{"compound": "wurtzite GaP", "space_group": "P6₃mc", "system": "(112̄0) plane strained biaxially by -0.75%", "method": "r²SCAN", "strain perpendicular to the (112̄0) plane [%]": 0.411}
{"compound": "In2Au2Pd", "space_group": "P-3m1", "method": "HSE06", "calculated bandgap energy [eV]": 0.00}
{"compound": "TiCoGe₂Si₂", "space_group": "R3m", "method": "PBEsol+DMFT", "largest screened d-shell local moment in the paramagnetic phase [μB]": 0.102, "largest instantaneous d-electron local moment [μB]": 1.638, "quasiparticle mass enhancement": 1.140}
{"compound": "Ta2WMo", "space_group": "F-43m", "method": "LDA", "density of electronic states g(E) within roughly 0.2 eV on either side of the Fermi level [states/eV per atom]": 0.653, "Fermi velocity averaged over the Fermi surface [10⁵ m/s]": 7.292}
{"compound": "LiVOsPb", "space_group": "F4̄3m", "method": "HSE06", "calculated bandgap energy [eV]": 0.74}
{"compound": "In3As2Sb", "space_group": "P31m", "method": "PBEsol", "bulk modulus K [GPa]": 50}
{"compound": "ThOsH₆", "space_group": "R3̄m", "system": "(101̄0) plane strained biaxially by +1%", "method": "MACE-MPA-0+D3(BJ) (machine-learned potential)", "cell volume per atom [Å³ per atom]": 8.6}
{"compound": "IrPtCuGa", "space_group": "F4̄3m", "method": "PBEsol", "lowest ω_opt(Γ) (< 0 if imaginary) [1/cm]": 129.2, "electron-phonon coupling strength λ": 0.137, "electronic mean free path ℓ at 300 K [nm]": 26.55}
{"compound": "Al2C", "space_group": "P-3m1", "method": "HSE06+D3(BJ)", "cell volume per atom [Å³ per atom]": 11.8}
{"compound": "Mo3Pb", "space_group": "Pm-3n", "system": "on the lattice of Mo3Sn", "method": "r²SCAN", "average nearest-neighbor distance [Å]": 2.625, "average nearest-neighbor distance at the 12-coordinate Pb site [Å]": 2.851}
{"compound": "Y5P", "space_group": "C2/m", "method": "PET-MAD-S 1.6 (machine-learned potential)", "cell volume per atom [Å³ per atom]": 31.2}
{"compound": "In₃AuBi₄", "space_group": "I4̄2m", "method": "rev-vdW-DF2", "density of electronic states g(E) within roughly 0.2 eV on either side of the Fermi level [states/eV per atom]": 0.526}